Compound & Space group & Case & Method & Remark & Result \\
\hline
Ru2Al3 & I4/mmm & Zr diffusing by the vacancy mechanism, from substitutional Zr on the Ru sublattice plus an Ru vacancy, the most stable pair having Zr on an Al site & optB86b-vdW on r²SCAN geometries & the same calculation in r2SCAN missed its lab check & activation energy of diffusion at a fixed vacancy concentration 2.67 eV \\
amorphous GaZnO_x (Ga/Zn = 1/1) & - & O atom (bonded to 2 Ga and 1 Zn at 1.85 to 2.11 Å), sample 6, generated by quenching, no defect introduced & r²SCAN with semicore states & such values missed their lab check; a learned potential made the glass & nuclear quadrupole coupling constant C_Q of ¹⁷O 5.04 MHz \\
alpha-quartz silica & P3_221 & complex of a H interstitial and N on the O site, spin-polarized, total moment 1 μB at charge state -1 and 0 μB at charge state -2, not the lowest-energy structure but a metastable one at charge state -2 & DD-r²SCAN & one charge is never the lowest (negative U); the pair isn't bound at some charges; one vibration describes it poorly; from an extrapolated curve; such values missed their lab check & Huang–Rhys factor in charge state -2, starting from the geometry of charge state -1 80 \\
monoclinic arsenic triselenide & - & Ni interstitial, optimal growth conditions for doping, Ni at -0.76 eV on a chemical-potential scale where the pure element is 0 & r²SCAN+rVV10 with HSE06 band edges & a lower state may be missing; not checked against measurements & formation energy with the Fermi level at midgap 1.00 eV \\
reaction Ti(CH3)* → Ti* + CH3* on Si/Ti-terminated C54-TiSi2(131) (axes a < b < c) & - & - & r²SCAN+rVV10//rev-vdW-DF2 & this method puts whole depositions too far uphill & energy of reaction with all species adsorbed separately 0.48 eV \\
O vacancy near the interface of orthorhombic Hf0.5Zr0.5O2(100) on amorphous Al2O3 & - & 5.9 Å into orthorhombic Hf0.5Zr0.5O2 from interface 1, site bonded to 1 Hf + 2 Zr & DFT-HSE06 & one site in one model; this method missed its lab check & trap level Et(0/-2) referenced to EV of orthorhombic Hf0.5Zr0.5O2 5.03 eV; ε(0/-2) below the CBM of orthorhombic Hf0.5Zr0.5O2 0.53 eV; defect level (0/-2) above EV of a-Al2O3 4.82 eV; trap level (0/-2) below EC of a-Al2O3 0.62 eV \\
unpassivated Si(111)-2×2 with adatoms and rest atoms & - & etch step CCl4(g) → CCl3 (on 1 Si) + Cl (on 1 Si) (CCl4 breaking its C-Cl bond), 1.54 nm^2 surface supercell & transition-state theory on RPBE//r²SCAN+rVV10 & not checked against measurements & log10 of the rate per vacant site in s⁻¹ for barrier crossing from the gas phase, 1 Torr and 250 °C -1.3; log10 of the rate per vacant site in s⁻¹ for barrier crossing from the gas phase, 1 Torr and 600 °C 0.2 \\
Ga2O3 (amorphous) & - & O atom (bonded to 3 Ga at 1.84 to 1.99 Å) (the higher in coupling of 2 such), sample 8, generated by quenching, no defect introduced & r²SCAN with semicore states & such values missed their lab check; a learned potential made the glass & nuclear quadrupole coupling constant C_Q of ¹⁷O 5.90 MHz \\